DFT results

* CdMg3O4 [Pmm2]: PBEsol transverse elastic wave velocity in the polycrystal 3.305 km s⁻¹, elastic-constant Debye temperature T_D 478.9 K
* PSc4Se3 [Pm-3m], (111) biaxial strain, ε = -2%: PET-OMAD-S (machine-learned potential) strain energy 5.920 meV/atom, average of the two in-plane principal stresses (tension taken as positive) -2.566 GPa
* ZrAl3-type InPd3 [I4/mmm]: MACE-MPA-0 (machine-learned potential) (remark: without LO-TO splitting) highest-frequency Γ mode without LO–TO splitting 179 1/cm
* Hg2Mg2S3Se [Pm]: HSE06 volume 25.1 Å³/atom
* CdLa2O6V [R-3]: PBEsol second-order elastic constant C13 89.22 GPa, second-order elastic constant C33 197.1 GPa, second-order elastic constant C44 20.44 GPa, maximum local spin moment 0.786 μB, ν_H 0.405, longitudinal sound velocity v_l (polycrystalline) 5.099 km s⁻¹
* PdPt2Sc2Zr [C2/c], (001) biaxial strain, ε = -1%: r2SCAN lowest ω_opt(Γ) (< 0 if imaginary) -54.69 1/cm
* RuTi2 [P-3m1]: WC volume 14.8 Å³/atom
* N2ScY [Pmmn]: r2SCAN direction-averaged hole mass m_h (harmonic mean) 0.369 m_e